First-principles data

Pt3Ge4 (R-3m) by r²SCAN -> formation energy -0.37 eV per atom
OSc₂Se₂ (C2/m, no. 12) by r²SCAN -> field gradient Vzz (O) 0.66 ×10²¹ V/m², field gradient's asymmetry (O) 0.14, quadrupole coupling size (O) 0.411 MHz, highest NQR line (O) 0.123 MHz
GaGe₂Rh (Cmcm, no. 63) by r²SCAN -> formation energy -0.23 eV per atom
AuMnPd₆ (P4/mmm, no. 123) by r²SCAN (remark: metallic, and in good metals electrons carry most of the heat) -> bulk over shear modulus 3.30, longitudinal sound speed 4.42 km/s, transverse sound speed 2.05 km/s, mean sound speed 2.31 km/s, Debye temperature 278 K, minimum lattice thermal conductivity 0.77 W/(m K)
CaCuSn₂ (Cmcm, no. 63) by r²SCAN -> absorption of a small sphere in water (400 to 700 nm) 12 μm²/μm³, absorption of a small sphere in water (700 to 1350 nm) 5.5 μm²/μm³
In₃IrSc₄ (P4/mmm, no. 123) by r²SCAN -> log moment slope with log volume 0.70, hydrostatic bulk modulus 84.8 GPa
Ga₇In₂ (P3̄1m, no. 162) by r²SCAN -> interband ε2 (3 eV) 9.9, interband ε2 (5 eV) 1.6
CoInSn₄ (C2/c, no. 15) by r²SCAN -> formation energy 0.12 eV per atom
Nb₂Pd₉Sb (P4/mmm, no. 123) by r²SCAN -> unscreened plasma energy of free electrons 2.61 eV, least unscreened plasma energy over polarisations 1.87 eV, lowest plasmon 20.57 eV, sunlight absorbed by an opaque piece 39 %, daylight through a 10 nm film 14 %, width of hyperbolic range 0.00 eV
Ge₃La₂PdPt₄ (P4̄m2, no. 115) by r²SCAN -> colour CIELAB (L*) 75, colour CIELAB (a*) -1, colour CIELAB (b*) 6, colour CIELAB (C*) 6
FeMn₅Ta₆ (Immm, no. 71) by r²SCAN -> resistivity times mean free path along worst axis 21.6 ×10⁻¹⁶ Ω m²
Pd₄Zn₃Zr (R3̄m, no. 166) by r²SCAN -> nearest neighbours (Pd–Zn) 2.53 Å, nearest neighbours (Zr–Pd) 2.73 Å